{"formula": "MgHgO2", "sg": "P63/mmc", "xc": "r2SCAN+rVV10", "density [g/cm³]": 8.12, "energy above competing phases [meV/atom]": 1, "cohesive energy [eV/atom]": 3.80}
{"formula": "GaAl₄Ge₃Te₄", "sg": "Pmn2₁", "xc": "r2SCAN+rVV10", "density [g/cm³]": 4.49, "cohesive energy [eV/atom]": 3.64, "states at Fermi level [per eV per atom]": 0.14}
{"formula": "CsLi3Pt6", "sg": "P-31m", "xc": "r²SCAN", "density [g/cm³]": 11.20, "energy above competing phases [meV/atom]": 4, "cohesive energy [eV/atom]": 4.48, "states at Fermi level [per eV per atom]": 0.29}
{"formula": "RhCu₂Be₂", "sg": "P2/m", "xc": "r²SCAN", "density [g/cm³]": 7.90, "energy above competing phases [meV/atom]": 50, "cohesive energy [eV/atom]": 4.48, "states at Fermi level [per eV per atom]": 0.23}
{"formula": "TlYO₂Br₂", "sg": "P2₁/m", "xc": "r2SCAN+rVV10", "density [g/cm³]": 5.74, "energy above competing phases [meV/atom]": 71, "cohesive energy [eV/atom]": 4.50}
{"formula": "MgSiI₄", "sg": "P2/c", "xc": "r2SCAN+rVV10", "density [g/cm³]": 4.52, "energy above competing phases [meV/atom]": 159, "cohesive energy [eV/atom]": 2.70}
{"formula": "BaAsSe₃", "sg": "P2₁/c", "xc": "r2SCAN+rVV10", "density [g/cm³]": 4.96, "energy above competing phases [meV/atom]": 11, "cohesive energy [eV/atom]": 3.77}
{"formula": "SrTiF₆", "sg": "R-3m", "xc": "r²SCAN", "density [g/cm³]": 4.01, "energy above competing phases [meV/atom]": -72, "cohesive energy [eV/atom]": 5.40}
{"formula": "Tl2UO4", "sg": "Cmce", "xc": "r²SCAN", "density [g/cm³]": 8.88, "energy above competing phases [meV/atom]": 5, "cohesive energy [eV/atom]": 5.27}
{"formula": "ReMn₂Os₅", "sg": "Amm2", "xc": "r²SCAN", "density [g/cm³]": 18.96, "cohesive energy [eV/atom]": 6.80, "states at Fermi level [per eV per atom]": 0.86}
{"formula": "ZrTiSi₃Sb", "sg": "Cmcm", "xc": "r²SCAN", "density [g/cm³]": 5.57, "energy above competing phases [meV/atom]": 26, "cohesive energy [eV/atom]": 5.06, "states at Fermi level [per eV per atom]": 0.28}
{"formula": "ZrPdAg", "sg": "I4mm", "xc": "r²SCAN", "density [g/cm³]": 9.40, "energy above competing phases [meV/atom]": -8, "cohesive energy [eV/atom]": 4.68, "states at Fermi level [per eV per atom]": 0.43}
{"formula": "Cs₃LuAs₂", "sg": "Ibam", "xc": "r2SCAN+rVV10", "density [g/cm³]": 4.89, "energy above competing phases [meV/atom]": 2, "cohesive energy [eV/atom]": 3.05}
{"formula": "TiCuGe₂", "sg": "I4/mmm", "xc": "r²SCAN", "density [g/cm³]": 7.10, "energy above competing phases [meV/atom]": 93, "cohesive energy [eV/atom]": 4.35, "states at Fermi level [per eV per atom]": 0.45}
{"formula": "CaUCoSi₆", "sg": "P4mm", "xc": "r²SCAN", "density [g/cm³]": 5.62, "energy above competing phases [meV/atom]": 126, "cohesive energy [eV/atom]": 4.77, "states at Fermi level [per eV per atom]": 0.34}
{"formula": "PtO2", "sg": "P63mc", "xc": "r2SCAN+D4", "density [g/cm³]": 10.65, "energy above competing phases [meV/atom]": 66, "observed": "PtO2 (P-3m1): density 10.2 g/cm³"}
{"formula": "Tl2TiTeO6", "sg": "R3", "xc": "r2SCAN+rVV10", "density [g/cm³]": 6.80, "energy above competing phases [meV/atom]": -18, "cohesive energy [eV/atom]": 4.67}
{"formula": "Zr₅Al₄", "sg": "P6₃/mcm", "xc": "r²SCAN", "density [g/cm³]": 5.24, "energy above competing phases [meV/atom]": 64, "cohesive energy [eV/atom]": 5.21, "states at Fermi level [per eV per atom]": 0.68}
{"formula": "LiCaH3", "sg": "Pnma", "xc": "r²SCAN", "density [g/cm³]": 1.61, "energy above competing phases [meV/atom]": 18, "cohesive energy [eV/atom]": 2.71}
{"formula": "SrIr2", "sg": "Fd-3m", "xc": "GGA-PBE", "density [g/cm³]": 13.50, "energy above competing phases [meV/atom]": -156, "cohesive energy [eV/atom]": 5.68, "states at Fermi level [per eV per atom]": 1.25}
{"formula": "YFeC₂", "sg": "Amm2", "xc": "r²SCAN", "density [g/cm³]": 5.63, "energy above competing phases [meV/atom]": 28, "cohesive energy [eV/atom]": 6.29, "states at Fermi level [per eV per atom]": 0.04}
{"formula": "Na₂ThP₂", "sg": "P-3m1", "xc": "r2SCAN+rVV10", "density [g/cm³]": 4.64, "cohesive energy [eV/atom]": 4.17}
{"formula": "Na3IrCl6", "sg": "P-31c", "xc": "r²SCAN", "density [g/cm³]": 3.26, "energy above competing phases [meV/atom]": 11, "cohesive energy [eV/atom]": 3.35}
{"formula": "TlMgP₃O₉", "sg": "P-6c2", "xc": "r²SCAN", "density [g/cm³]": 4.03, "energy above competing phases [meV/atom]": -5, "cohesive energy [eV/atom]": 5.21}